Relaxed structures from a DFT study of the reaction O-GaMe2* + iPrOH → O-GaMe(OiPr)* + CH4 (co-reactant's ligand exchange; following O-H* + GaMe3 → O-GaMe2* + CH4; the grafted Ga is bonded to one O and one OH of the surface) on α-cristobalite SiO2(101) with 4.9 single silanols per nm²

They can include metastable forms, forms that only their symmetry keeps from distorting, and reference structures, such as a clean host or a free molecule. Many lattices were held, and may come from another functional. Learned potentials proposed many of the starting structures, and made any amorphous part.

A slab (5 C, 1 Ga, 29 H, 65 O and 32 Si atoms), relaxed in r2SCAN+rVV10 with the first 40 atoms held:
132
Lattice="12.8567 0 0 -2.0524 12.6918 0 0 0 25" pbc="T T F"
H 7.08 2.814 6
H 3.353 5.987 6
H -0.375 9.16 6
H 8.755 12.333 6
H 1.73 0.184 6.474
H 10.859 3.357 6.474
H 7.132 6.53 6.474
H 3.405 9.703 6.474
O 5.86 1.102 7.332
O 2.133 4.275 7.332
O 11.262 7.448 7.332
O 7.535 10.621 7.332
Si 6.589 2.542 7.355
Si 2.862 5.715 7.355
Si -0.866 8.888 7.355
Si 8.264 12.061 7.355
Si 2.254 0.294 7.843
O 9.266 0.518 7.774
Si 11.383 3.467 7.843
O 5.539 3.691 7.774
Si 7.656 6.64 7.843
O 1.812 6.864 7.774
Si 3.929 9.813 7.843
O 10.942 10.037 7.774
O 0 2.816 7.898
O 9.129 5.989 7.898
O 5.402 9.162 7.898
O 1.675 12.335 7.898
Si 5.232 0.017 8.345
O 2.383 1.84 8.29
Si 1.505 3.19 8.345
O 11.512 5.013 8.29
Si 10.634 6.363 8.345
O 7.785 8.186 8.29
Si 6.907 9.536 8.345
O 4.058 11.358 8.29
O 7.806 2.577 8.414
O 4.078 5.75 8.414
O 0.351 8.923 8.414
O 9.48 12.096 8.414
Si 9.109 1.721 8.85
Si 10.774 11.236 8.85
O 10.41 2.677 8.868
Si 5.379 4.894 8.854
O 6.683 5.849 8.867
Si 1.65 8.067 8.859
O 2.957 9.018 8.866
O -0.775 12.188 8.869
O 5.25 0.635 9.837
O 1.537 3.819 9.831
O 10.67 7.005 9.823
O 6.932 10.18 9.824
O 10.501 10.657 10.331
O 8.933 1.153 10.354
O 5.198 4.331 10.359
O 1.457 7.51 10.366
O 0.116 2.118 11.24
O 9.212 5.319 11.211
O 5.485 8.494 11.221
Si 4.586 0.372 11.286
Si 0.88 3.547 11.275
Si 9.995 6.738 11.255
Si 6.274 9.908 11.264
O 1.761 11.649 11.267
O 3.59 1.599 11.629
O -0.156 4.742 11.615
O 8.962 7.929 11.595
O 5.25 11.106 11.626
Si 11.054 10.812 11.844
Si 9.425 1.363 11.882
Si 5.67 4.536 11.896
Si 1.917 7.714 11.91
O -0.342 10.154 11.936
O 10.889 0.745 12.138
O 3.397 7.104 12.141
O 7.145 3.931 12.152
O 9.528 2.925 12.28
O 5.772 6.099 12.296
O 2.019 9.26 12.349
O -1.665 12.369 12.258
O 5.773 0.411 12.398
Si 12.45 1.074 12.374
O 2.032 3.572 12.412
Si 8.696 4.304 12.37
O 11.147 6.742 12.391
Si 4.941 7.482 12.375
O 7.433 9.925 12.391
Si 1.144 10.635 12.4
Si -0.386 5.88 12.746
Si 8.747 9.05 12.747
Si 5.059 12.266 12.731
O 8.365 0.583 12.825
Si 3.365 2.725 12.771
O 4.631 3.736 12.841
O 0.881 6.878 12.838
O 10.026 10.033 12.833
O -0.164 1.749 13.841
O 8.933 5.014 13.824
O 5.161 8.211 13.823
O 1.164 11.361 13.801
H 9.848 4.984 14.143
H 0.737 1.661 14.187
O 3.066 2.041 14.213
O -0.742 5.162 14.169
H 6.071 8.199 14.155
O 8.397 8.316 14.16
O 4.846 11.592 14.217
H -0.376 4.281 14.311
H 8.699 7.404 14.26
H 4.809 10.626 14.254
H 3.624 1.284 14.469
H 3.55 12.402 15.019
H 5.749 2.565 15.142
H 2.923 9.245 15.235
O 4.822 0.113 15.476
H 7.136 1.53 15.556
Ga 1.363 11.234 15.64
C 6.235 2.013 15.95
C 2.419 9.656 16.114
H 1.897 0.512 16.192
H -1.033 11.681 16.364
H 1.771 8.873 16.518
C 5.299 0.985 16.55
C -0.078 12.177 16.56
H 6.546 2.73 16.714
H 4.387 1.468 16.915
H 3.174 9.88 16.873
H 4.748 12.305 17.266
C 5.933 0.159 17.649
H 0.064 12.21 17.643
H 3.17 12.132 18.064
H 6.272 0.81 18.458

A slab (5 C, 1 Ga, 29 H, 65 O and 32 Si atoms), relaxed in r2SCAN+rVV10 with the first 40 atoms held:
132
Lattice="12.8567 0 0 -2.0524 12.6918 0 0 0 25" pbc="T T F"
H 7.08 2.814 6
H 3.353 5.987 6
H -0.375 9.16 6
H 8.755 12.333 6
H 1.73 0.184 6.474
H 10.859 3.357 6.474
H 7.132 6.53 6.474
H 3.405 9.703 6.474
O 5.86 1.102 7.332
O 2.133 4.275 7.332
O 11.262 7.448 7.332
O 7.535 10.621 7.332
Si 6.589 2.542 7.355
Si 2.862 5.715 7.355
Si -0.866 8.888 7.355
Si 8.264 12.061 7.355
Si 2.254 0.294 7.843
O 9.266 0.518 7.774
Si 11.383 3.467 7.843
O 5.539 3.691 7.774
Si 7.656 6.64 7.843
O 1.812 6.864 7.774
Si 3.929 9.813 7.843
O 10.942 10.037 7.774
O 0 2.816 7.898
O 9.129 5.989 7.898
O 5.402 9.162 7.898
O 1.675 12.335 7.898
Si 5.232 0.017 8.345
O 2.383 1.84 8.29
Si 1.505 3.19 8.345
O 11.512 5.013 8.29
Si 10.634 6.363 8.345
O 7.785 8.186 8.29
Si 6.907 9.536 8.345
O 4.058 11.358 8.29
O 7.806 2.577 8.414
O 4.078 5.75 8.414
O 0.351 8.923 8.414
O 9.48 12.096 8.414
Si 5.379 4.891 8.849
Si 10.773 11.237 8.846
Si 9.109 1.72 8.852
O 10.41 2.678 8.865
O 6.68 5.85 8.866
Si 1.651 8.066 8.857
O 2.955 9.02 8.867
O -0.773 12.185 8.87
O 5.244 0.643 9.829
O 1.551 3.824 9.829
O 10.685 7.016 9.816
O 6.899 10.17 9.834
O 5.2 4.286 10.336
O 10.494 10.661 10.327
O 8.95 1.152 10.356
O 1.465 7.502 10.363
O 0.154 2.11 11.235
O 9.222 5.333 11.189
Si 10.011 6.746 11.249
Si 4.621 0.403 11.296
Si 0.902 3.546 11.274
O 5.484 8.55 11.332
Si 6.288 9.957 11.313
O 1.818 11.662 11.32
O 3.587 1.603 11.633
O -0.142 4.732 11.617
O 8.986 7.941 11.593
O 5.309 11.176 11.704
Si 11.074 10.81 11.827
Si 9.455 1.379 11.88
Si 5.7 4.516 11.859
Si 1.944 7.684 11.902
O -0.312 10.158 11.87
O 10.92 0.749 12.131
O 7.175 3.904 12.108
O 3.417 7.065 12.128
O 9.588 2.95 12.243
O 5.814 6.087 12.196
Si 8.716 4.304 12.339
O 2.039 9.235 12.345
O -1.631 12.364 12.255
O 5.81 0.495 12.383
Si 12.479 1.07 12.367
O 2.047 3.573 12.42
O 11.167 6.739 12.382
Si 4.961 7.445 12.4
O 7.493 9.956 12.394
Si 1.166 10.6 12.364
Si -0.372 5.873 12.744
Si 3.392 2.739 12.772
O 4.661 3.743 12.83
O 0.899 6.867 12.84
Si 8.785 9.057 12.751
O 10.082 10.023 12.84
Si 5.075 12.339 12.811
O 8.405 0.642 12.852
O -0.127 1.741 13.838
O 8.926 5.017 13.797
O 1.104 11.252 13.816
O 5.132 7.988 13.919
H 0.799 1.757 14.121
H 9.834 4.987 14.135
O 3.103 2.071 14.226
O -0.724 5.164 14.173
H 8.672 7.377 14.218
H 6.021 8.247 14.197
O 8.46 8.318 14.166
H -0.38 4.272 14.303
O 4.816 11.719 14.279
H 3.781 1.456 14.584
H 4.065 12.157 14.739
H 1.716 8.945 15.429
H 3.173 10.026 15.389
O 4.713 0.186 15.504
Ga 1.356 11.595 15.53
H 5.491 2.697 15.626
H 3.361 8.322 15.594
H 6.919 1.647 15.728
C 2.7 9.15 15.853
C 6.043 2.012 16.274
C 5.174 0.846 16.707
H -0.418 10.332 16.788
H 2.641 9.258 16.936
C 0.145 11.244 16.984
H 4.733 12.146 17.046
H 6.39 2.571 17.147
H -0.556 12.079 17.064
H 4.295 1.228 17.248
C 3.873 12.554 17.585
H 0.681 11.147 17.928
H 3.231 11.722 17.892
H 6.287 0.356 18.491

A slab (5 C, 1 Ga, 29 H, 65 O and 32 Si atoms), relaxed in r2SCAN+rVV10 with the first 40 atoms held:
132
Lattice="12.8567 0 0 -2.0524 12.6918 0 0 0 25" pbc="T T F"
H 7.08 2.814 6
H 3.353 5.987 6
H -0.375 9.16 6
H 8.755 12.333 6
H 1.73 0.184 6.474
H 10.859 3.357 6.474
H 7.132 6.53 6.474
H 3.405 9.703 6.474
O 5.86 1.102 7.332
O 2.133 4.275 7.332
O 11.262 7.448 7.332
O 7.535 10.621 7.332
Si 6.589 2.542 7.355
Si 2.862 5.715 7.355
Si -0.866 8.888 7.355
Si 8.264 12.061 7.355
Si 2.254 0.295 7.843
O 9.267 0.518 7.774
Si 11.383 3.467 7.843
O 5.539 3.691 7.774
Si 7.656 6.64 7.843
O 1.812 6.864 7.774
Si 3.929 9.813 7.843
O 10.941 10.037 7.774
O 0 2.816 7.898
O 9.129 5.989 7.898
O 5.402 9.162 7.898
O 1.675 12.335 7.898
Si 5.232 0.017 8.345
O 2.383 1.84 8.29
Si 1.505 3.19 8.345
O 11.512 5.013 8.29
Si 10.634 6.363 8.345
O 7.785 8.186 8.29
Si 6.907 9.536 8.345
O 4.058 11.358 8.29
O 7.806 2.577 8.414
O 4.078 5.75 8.414
O 0.351 8.923 8.414
O 9.481 12.096 8.414
Si 9.106 1.72 8.854
O 10.408 2.675 8.866
Si 5.377 4.891 8.855
O 6.681 5.846 8.867
Si 1.649 8.067 8.853
O 2.958 9.014 8.867
Si 10.784 11.239 8.852
O -0.775 12.198 8.864
O 5.272 0.663 9.819
O 1.532 3.836 9.82
O 10.638 7.003 9.828
O 6.919 10.165 9.83
O 8.922 1.15 10.358
O 5.173 4.312 10.352
O 1.421 7.512 10.353
O 10.61 10.664 10.351
Si 4.586 0.379 11.248
O 0.062 2.166 11.218
O 9.193 5.324 11.236
O 1.79 11.638 11.194
Si 0.855 3.579 11.255
Si 9.98 6.741 11.274
O 5.52 8.481 11.281
Si 6.278 9.913 11.287
O 3.55 1.578 11.568
O -0.16 4.788 11.589
O 8.956 7.936 11.649
O 5.25 11.113 11.629
Si 9.396 1.357 11.894
Si 5.634 4.496 11.895
Si 1.911 7.704 11.885
Si -1.742 10.88 11.879
O 7.116 3.9 12.127
O 3.378 7.052 12.068
O -0.275 10.277 12.13
O 10.868 0.753 12.154
O 9.495 2.918 12.292
O 5.734 6.055 12.302
O 2.06 9.249 12.319
O -1.656 12.449 12.258
O 5.751 0.426 12.378
Si 12.419 1.131 12.37
O 2.014 3.583 12.383
Si 8.656 4.296 12.378
O 11.144 6.757 12.395
Si 4.913 7.444 12.373
O 7.465 9.968 12.386
Si 1.276 10.673 12.418
Si 3.318 2.686 12.728
Si -0.389 5.898 12.748
Si 5.015 12.264 12.741
O 8.351 0.552 12.84
O 4.597 3.675 12.832
O 0.875 6.903 12.843
Si 8.786 9.106 12.755
O 10.058 10.094 12.822
O -0.196 1.828 13.827
O 8.846 5.004 13.836
O 5.151 8.16 13.809
O 1.566 11.437 13.789
H 0.723 1.797 14.139
O 2.943 1.929 14.12
H 3.267 1.019 14.217
H 9.754 5.027 14.171
O -0.725 5.155 14.159
O 8.545 8.481 14.245
O 4.694 11.569 14.192
H -0.413 4.248 14.264
H 8.422 7.526 14.301
H 4.488 8.115 14.504
H 5.43 11.014 14.646
H 7.858 12.457 14.82
H 2.665 8.758 15.016
H 6.986 9.574 14.968
H 9.02 11.121 14.964
Ga 2.825 11.302 15.182
O 6.462 10.236 15.453
C 8.357 11.784 15.523
H 5.215 1.112 15.628
C 2.97 9.451 15.807
H 3.985 9.228 16.149
C 4.833 0.27 16.212
H 8.978 12.388 16.191
C 7.334 11.003 16.324
H 3.818 0.516 16.535
H 5.927 12.626 16.504
H 2.296 9.288 16.652
H 7.841 10.283 16.98
H 5.452 0.175 17.108
C 6.431 11.897 17.146
H 5.673 11.309 17.669
H 7.016 12.446 17.886

A slab (5 C, 1 Ga, 29 H, 65 O and 32 Si atoms), relaxed in r2SCAN+rVV10 with the first 40 atoms held:
132
Lattice="12.8567 0 0 -2.0524 12.6918 0 0 0 25" pbc="T T F"
H 7.08 2.814 6
H 3.353 5.987 6
H -0.375 9.16 6
H 8.755 12.333 6
H 1.73 0.184 6.474
H 10.859 3.357 6.474
H 7.132 6.53 6.474
H 3.405 9.703 6.474
O 5.86 1.102 7.332
O 2.133 4.275 7.332
O 11.262 7.448 7.332
O 7.535 10.621 7.332
Si 6.589 2.542 7.355
Si 2.862 5.715 7.355
Si -0.866 8.888 7.355
Si 8.264 12.061 7.355
Si 2.254 0.295 7.843
O 9.267 0.518 7.774
Si 11.383 3.467 7.843
O 5.539 3.691 7.774
Si 7.656 6.64 7.843
O 1.812 6.864 7.774
Si 3.929 9.813 7.843
O 10.941 10.037 7.774
O 0 2.816 7.898
O 9.129 5.989 7.898
O 5.402 9.162 7.898
O 1.675 12.335 7.898
Si 5.232 0.017 8.345
O 2.383 1.84 8.29
Si 1.505 3.19 8.345
O 11.512 5.013 8.29
Si 10.634 6.363 8.345
O 7.785 8.186 8.29
Si 6.907 9.536 8.345
O 4.058 11.358 8.29
O 7.806 2.577 8.414
O 4.078 5.75 8.414
O 0.351 8.923 8.414
O 9.481 12.096 8.414
Si 9.107 1.721 8.85
O 10.409 2.676 8.866
Si 5.378 4.892 8.858
O 6.682 5.846 8.866
Si 1.651 8.069 8.863
O 2.96 9.016 8.864
Si 10.774 11.237 8.851
O -0.775 12.188 8.867
O 5.286 0.633 9.833
O 1.531 3.819 9.83
O 10.66 7 9.825
O 6.943 10.173 9.823
O 10.504 10.665 10.335
O 8.918 1.151 10.351
O 5.182 4.338 10.367
O 1.454 7.548 10.383
O 0.071 2.143 11.237
O 9.18 5.331 11.22
O 5.483 8.483 11.214
O 1.738 11.649 11.205
Si 4.588 0.359 11.261
Si 0.864 3.558 11.272
Si 9.975 6.744 11.256
Si 6.263 9.904 11.252
O 3.587 1.594 11.555
O -0.147 4.772 11.61
O 8.953 7.948 11.59
O 5.235 11.107 11.575
Si 9.387 1.367 11.885
Si 5.629 4.529 11.913
Si 1.891 7.764 11.934
Si 11.028 10.84 11.856
O -0.364 10.197 11.981
O 10.853 0.756 12.148
O 7.111 3.943 12.168
O 3.371 7.161 12.172
O 9.487 2.929 12.279
O 5.712 6.09 12.33
O -1.698 12.401 12.261
O 5.737 0.361 12.414
Si 12.409 1.102 12.376
O 2.02 3.55 12.405
Si 8.663 4.313 12.378
O 11.125 6.746 12.394
Si 4.925 7.498 12.385
O 1.982 9.308 12.39
O 7.409 9.933 12.392
Si 1.128 10.699 12.393
Si 3.344 2.674 12.736
Si -0.398 5.898 12.749
Si 8.727 9.063 12.745
Si 5.04 12.23 12.721
O 8.324 0.577 12.816
O 4.594 3.701 12.846
O 0.851 6.917 12.848
O 9.998 10.057 12.837
O 1.18 11.53 13.749
O -0.208 1.787 13.839
O 8.907 5.021 13.831
O 5.179 8.256 13.816
H 3.218 0.905 14.068
O 3.059 1.867 14.123
H 6.09 8.215 14.147
H 4.922 10.499 14.145
H 0.691 1.706 14.189
H 9.821 4.989 14.152
O -0.749 5.166 14.165
O 8.371 8.323 14.154
O 4.902 11.47 14.17
H -0.396 4.278 14.298
H 8.691 7.419 14.268
H 5.771 2.041 14.818
H 2.909 9.172 15.175
H 3.744 12.065 15.249
H 7.182 1.288 15.601
Ga 1.33 11.143 15.592
H 1.319 8.591 15.66
C 6.214 1.769 15.778
O 2.954 12.367 15.758
C 2.074 9.357 15.856
H 2.028 0.515 16.259
H 6.397 2.687 16.341
H -1.035 11.758 16.3
C -0.045 12.152 16.546
C 5.297 0.852 16.56
H 4.324 1.331 16.703
H 2.43 9.223 16.881
H 0.076 12.091 17.631
H 4.781 12.607 17.745
C 5.875 0.422 17.893
H 3.144 12.431 18.409
H 6.043 1.291 18.533

A slab (5 C, 1 Ga, 29 H, 65 O and 32 Si atoms), relaxed in r2SCAN+rVV10 with the first 40 atoms held:
132
Lattice="12.8567 0 0 -2.0524 12.6918 0 0 0 25" pbc="T T F"
H 7.08 2.814 6
H 3.353 5.987 6
H -0.375 9.16 6
H 8.755 12.333 6
H 1.73 0.184 6.474
H 10.859 3.357 6.474
H 7.132 6.53 6.474
H 3.405 9.703 6.474
O 5.86 1.102 7.332
O 2.133 4.275 7.332
O 11.262 7.448 7.332
O 7.535 10.621 7.332
Si 6.589 2.542 7.355
Si 2.862 5.715 7.355
Si -0.866 8.888 7.355
Si 8.264 12.061 7.355
Si 2.254 0.295 7.843
O 9.267 0.518 7.774
Si 11.383 3.467 7.843
O 5.539 3.691 7.774
Si 7.656 6.64 7.843
O 1.812 6.864 7.774
Si 3.929 9.813 7.843
O 10.941 10.037 7.774
O 0 2.816 7.898
O 9.129 5.989 7.898
O 5.402 9.162 7.898
O 1.675 12.335 7.898
Si 5.232 0.017 8.345
O 2.383 1.84 8.29
Si 1.505 3.19 8.345
O 11.512 5.013 8.29
Si 10.634 6.363 8.345
O 7.785 8.186 8.29
Si 6.907 9.536 8.345
O 4.058 11.358 8.29
O 7.806 2.577 8.414
O 4.078 5.75 8.414
O 0.351 8.923 8.414
O 9.481 12.096 8.414
Si 9.106 1.72 8.853
O 10.408 2.676 8.866
Si 5.376 4.89 8.854
O 6.68 5.847 8.867
Si 1.649 8.068 8.854
O 2.958 9.015 8.866
Si 10.784 11.239 8.852
O -0.775 12.198 8.864
O 5.272 0.666 9.818
O 1.531 3.838 9.819
O 10.636 7.006 9.828
O 6.915 10.16 9.832
O 5.174 4.302 10.347
O 8.925 1.151 10.359
O 1.427 7.519 10.358
O 10.61 10.664 10.351
Si 4.583 0.391 11.246
O 0.055 2.179 11.223
O 9.182 5.338 11.238
O 1.786 11.65 11.197
Si 0.853 3.59 11.255
Si 9.974 6.752 11.274
O 5.491 8.506 11.308
Si 6.271 9.925 11.29
O 3.55 1.593 11.562
O -0.158 4.803 11.586
O 8.955 7.951 11.647
O 5.255 11.14 11.62
Si 9.399 1.368 11.893
Si 5.638 4.498 11.887
Si 1.91 7.715 11.891
Si -1.743 10.888 11.878
O 7.116 3.896 12.126
O 3.375 7.063 12.09
O -0.277 10.284 12.133
O 10.868 0.759 12.16
O -1.654 12.458 12.249
O 9.503 2.931 12.281
O 5.748 6.063 12.265
O 2.062 9.262 12.324
O 5.747 0.441 12.379
Si 12.42 1.138 12.372
O 2.012 3.594 12.383
Si 8.653 4.303 12.377
O 11.138 6.765 12.395
Si 4.915 7.439 12.391
O 7.46 9.98 12.386
Si 1.272 10.686 12.42
Si 3.318 2.699 12.725
Si -0.393 5.909 12.748
Si 5.016 12.285 12.736
O 8.349 0.575 12.844
O 4.595 3.69 12.831
O 0.867 6.92 12.845
Si 8.782 9.12 12.755
O 10.054 10.109 12.824
O -0.191 1.827 13.832
O 8.839 5.002 13.838
O 1.56 11.453 13.79
O 5.18 8.042 13.873
H 0.73 1.8 14.139
O 2.945 1.936 14.115
H 3.263 1.024 14.203
H 9.747 5.039 14.172
O -0.729 5.165 14.157
O 8.545 8.498 14.247
O 4.696 11.579 14.182
H -0.405 4.263 14.27
H 8.374 7.55 14.303
H 4.449 8.349 14.42
H 5.438 11.035 14.643
H 7.879 12.464 14.841
H 2.657 8.782 15.019
H 6.989 9.586 14.957
H 9.028 11.118 14.991
Ga 2.825 11.333 15.177
O 6.46 10.247 15.44
C 8.363 11.782 15.546
H 5.236 1.14 15.623
C 2.977 9.482 15.798
H 3.992 9.249 16.137
C 4.841 0.302 16.204
H 8.98 12.376 16.227
C 7.323 11.003 16.328
H 3.826 0.56 16.519
H 5.931 12.64 16.499
H 2.311 9.321 16.65
H 7.815 10.275 16.986
H 5.452 0.2 17.104
C 6.415 11.899 17.142
H 5.641 11.314 17.645
H 6.993 12.433 17.899

A slab (5 C, 1 Ga, 29 H, 65 O and 32 Si atoms), relaxed in r2SCAN+rVV10 with the first 40 atoms held:
132
Lattice="12.8567 0 0 -2.0524 12.6918 0 0 0 25" pbc="T T F"
H 7.08 2.814 6
H 3.353 5.987 6
H -0.375 9.16 6
H 8.755 12.333 6
H 1.73 0.184 6.474
H 10.859 3.357 6.474
H 7.132 6.53 6.474
H 3.405 9.703 6.474
O 5.86 1.102 7.332
O 2.133 4.275 7.332
O 11.262 7.448 7.332
O 7.535 10.621 7.332
Si 6.589 2.542 7.355
Si 2.862 5.715 7.355
Si -0.866 8.888 7.355
Si 8.264 12.061 7.355
Si 2.254 0.294 7.843
O 9.266 0.518 7.774
Si 11.383 3.467 7.843
O 5.539 3.691 7.774
Si 7.656 6.64 7.843
O 1.812 6.864 7.774
Si 3.929 9.813 7.843
O 10.942 10.037 7.774
O 0 2.816 7.898
O 9.129 5.989 7.898
O 5.402 9.162 7.898
O 1.675 12.335 7.898
Si 5.232 0.017 8.345
O 2.383 1.84 8.29
Si 1.505 3.19 8.345
O 11.512 5.013 8.29
Si 10.634 6.363 8.345
O 7.785 8.186 8.29
Si 6.907 9.536 8.345
O 4.058 11.358 8.29
O 7.806 2.577 8.414
O 4.078 5.75 8.414
O 0.351 8.923 8.414
O 9.48 12.096 8.414
Si 9.106 1.72 8.854
O 10.409 2.675 8.866
Si 5.377 4.891 8.854
O 6.68 5.847 8.868
Si 1.649 8.067 8.853
O 2.959 9.014 8.868
Si 10.784 11.239 8.853
O -0.775 12.199 8.865
O 5.266 0.662 9.821
O 1.531 3.838 9.819
O 10.641 7.006 9.827
O 6.92 10.167 9.83
O 1.421 7.505 10.35
O 8.924 1.15 10.358
O 5.175 4.311 10.351
O 10.611 10.662 10.352
O 0.066 2.167 11.222
O 9.198 5.326 11.237
O 1.787 11.642 11.203
Si 4.586 0.382 11.255
Si 0.855 3.583 11.254
Si 9.982 6.745 11.272
O 5.519 8.486 11.28
Si 6.279 9.916 11.286
O 3.554 1.582 11.584
O -0.162 4.789 11.589
O 8.957 7.939 11.644
O 5.252 11.117 11.627
Si 9.399 1.359 11.893
Si 5.641 4.501 11.891
Si 1.914 7.699 11.879
Si -1.739 10.877 11.879
O 7.121 3.903 12.127
O 3.382 7.046 12.062
O -0.274 10.273 12.132
O 10.871 0.754 12.156
O 9.499 2.921 12.292
O 5.744 6.061 12.293
O 2.065 9.245 12.306
O -1.654 12.447 12.255
O 5.754 0.426 12.383
Si 12.423 1.13 12.372
O 2.017 3.595 12.38
Si 8.66 4.299 12.378
O 11.147 6.765 12.393
Si 4.915 7.444 12.37
O 7.467 9.97 12.385
Si 1.278 10.667 12.42
Si 3.32 2.702 12.732
Si -0.389 5.902 12.747
Si 5.019 12.265 12.743
O 8.354 0.555 12.839
O 4.602 3.688 12.832
O 0.879 6.901 12.841
Si 8.787 9.107 12.753
O 10.059 10.094 12.824
O -0.189 1.821 13.831
O 8.851 5.007 13.836
O 5.147 8.152 13.811
O 1.573 11.412 13.798
H 0.731 1.794 14.139
O 2.935 1.974 14.138
H 9.76 5.03 14.169
O -0.732 5.164 14.159
O 8.546 8.472 14.24
O 4.706 11.566 14.193
H 3.313 1.097 14.298
H -0.403 4.264 14.277
H 8.424 7.515 14.286
H 4.47 8.124 14.494
H 5.44 10.994 14.639
H 7.873 12.342 14.67
H 6.987 9.561 14.993
H 2.663 8.754 15.056
H 9.072 11.091 15.064
Ga 2.839 11.297 15.18
O 6.448 10.23 15.454
C 8.339 11.785 15.486
H 5.201 1.12 15.586
C 2.996 9.455 15.828
H 4.022 9.235 16.14
H 8.879 12.496 16.117
C 4.861 0.276 16.193
C 7.3 11.041 16.303
H 3.861 0.507 16.571
H 2.35 9.305 16.697
H 6.603 11.757 16.754
H 8.582 9.431 16.926
H 5.53 0.203 17.055
C 7.912 10.168 17.379
H 7.138 9.642 17.942
H 8.497 10.775 18.075

A slab (2 C, 1 Ga, 21 H, 64 O and 32 Si atoms), relaxed in r2SCAN+rVV10 with the first 40 atoms held:
120
Lattice="12.8567 0 0 -2.0524 12.6918 0 0 0 25" pbc="T T F"
H 7.08 2.814 6
H 3.353 5.987 6
H -0.375 9.16 6
H 8.755 12.333 6
H 1.73 0.184 6.474
H 10.859 3.357 6.474
H 7.132 6.53 6.474
H 3.405 9.703 6.474
O 5.86 1.102 7.332
O 2.133 4.275 7.332
O 11.262 7.448 7.332
O 7.535 10.621 7.332
Si 6.589 2.542 7.355
Si 2.862 5.715 7.355
Si -0.866 8.888 7.355
Si 8.264 12.061 7.355
Si 2.254 0.294 7.843
O 9.266 0.518 7.774
Si 11.383 3.467 7.843
O 5.539 3.691 7.774
Si 7.656 6.64 7.843
O 1.812 6.864 7.774
Si 3.929 9.813 7.843
O 10.942 10.037 7.774
O 0 2.816 7.898
O 9.129 5.989 7.898
O 5.402 9.162 7.898
O 1.675 12.335 7.898
Si 5.232 0.017 8.345
O 2.383 1.84 8.29
Si 1.505 3.19 8.345
O 11.512 5.013 8.29
Si 10.634 6.363 8.345
O 7.785 8.186 8.29
Si 6.907 9.536 8.345
O 4.058 11.358 8.29
O 7.806 2.577 8.414
O 4.078 5.75 8.414
O 0.351 8.923 8.414
O 9.48 12.096 8.414
Si 9.105 1.718 8.856
O 10.408 2.674 8.868
Si 5.377 4.892 8.858
O 6.682 5.846 8.868
Si 1.651 8.069 8.859
O 2.958 9.018 8.865
Si 10.78 11.238 8.855
O -0.775 12.196 8.866
O 5.261 0.656 9.823
O 1.517 3.836 9.822
O 10.643 6.995 9.829
O 6.948 10.182 9.818
O 8.905 1.148 10.359
O 5.176 4.341 10.367
O 1.457 7.532 10.372
O 10.577 10.669 10.354
Si 4.547 0.404 11.245
O 0.021 2.192 11.231
O 5.469 8.494 11.193
Si 6.246 9.916 11.235
O 1.702 11.689 11.205
Si 0.825 3.602 11.255
O 9.167 5.34 11.251
Si 9.957 6.759 11.265
O 3.55 1.637 11.548
O 5.206 11.119 11.534
O -0.178 4.826 11.577
O 8.94 7.973 11.589
Si 9.353 1.351 11.904
Si 5.611 4.539 11.917
Si 1.893 7.766 11.919
Si 11.043 10.888 11.893
O 10.829 0.767 12.174
O 7.088 3.951 12.184
O 3.37 7.164 12.184
O -0.348 10.286 12.155
O 9.436 2.913 12.299
O 5.709 6.102 12.321
O 2.003 9.319 12.334
O -1.712 12.459 12.26
O 5.714 0.417 12.382
Si 12.38 1.151 12.381
O 1.982 3.612 12.386
Si 8.64 4.314 12.401
O 11.108 6.786 12.403
Si 4.926 7.51 12.374
O 7.381 9.957 12.387
Si 1.19 10.727 12.433
Si 3.292 2.722 12.725
Si -0.414 5.932 12.741
Si 8.712 9.098 12.736
Si 4.976 12.231 12.681
O 8.301 0.521 12.828
O 4.559 3.726 12.845
O 0.842 6.946 12.843
O 9.974 10.101 12.829
O -0.223 1.85 13.833
O 5.207 8.282 13.792
O 1.456 11.515 13.797
O 8.893 5.01 13.855
O 2.92 1.933 14.099
O -0.76 5.183 14.147
H 6.117 8.21 14.123
O 8.35 8.37 14.15
H 4.935 10.456 14.07
O 4.641 11.385 14.073
H 3.203 1.005 14.151
H 0.693 1.805 14.15
H 9.808 4.976 14.173
H -0.393 4.302 14.286
H 8.72 7.492 14.304
H 2.804 8.821 15.023
Ga 2.714 11.366 15.194
H 5.308 1.173 15.331
C 2.809 9.536 15.846
C 4.994 0.409 16.047
H 4.07 0.755 16.517
H 1.936 9.339 16.474
H 3.703 9.366 16.45
H 5.76 0.336 16.822
